We ran HSE06 on a Si atom (bonded to 4 C at 1.84 to 1.91 Å; 1.8 Å from the defect's centre; 1.1 Å into the 4H-SiC from the interface) at a C dangling bond (backed by three Si) (charge 0; spin moment 1 μB; 1.4 Å into the 4H-SiC from the interface) in a stack of SiO2 on 4H-SiC(1-100) (remark: one small model of the interface) and found that its IAO atomic charge of silicon in the electronic ground state is 1.06 e.

When a Si atom (bonded to 1 H at 1.49 Å, 1 O at 1.63 Å and 2 Si at 2.29 to 2.31 Å; bonded to the added H; 2.3 Å into the Si from the interface) at an O vacancy with added H (charge -1; 1.1 Å into the Si from the interface) in a stack of structural model 2 of SiO$_2$ on (001)-oriented Si is calculated with HSE06 (remark: one small model of the interface; the passivant doesn't stay bonded at the defect), the IAO atomic charge of silicon in the electronic ground state is 0.60 e.

When a Si atom (bonded to 3 O at 1.61 to 1.68 Å and 1 Si at 2.36 Å; 1.4 Å from the defect's centre; 1.3 Å into the amorphous SiO2 from the SiO2/HfO2 interface nearest the channel's upper face) at an O vacancy (charge 0; 1.6 Å into the amorphous SiO2 from the SiO2/HfO2 interface nearest the channel's upper face) in a stack of Si(110)/SiO$_2$/HfO$_2$ stack is calculated with HSE06 (remark: one small model of the interface), the IAO atomic charge of silicon in the electronic ground state is 1.31 e.